Computed values

- ZnCu16Gd7O32 [P1, No. 1]: HSE06 (remark: the magnetic order is undecided) maximum atomic magnetic moment μ_max 6.91 μB, spontaneous magnetization 1.06 T, lowest energy among non-FM spin configurations, referenced to FM 0.0 meV per magnetic atom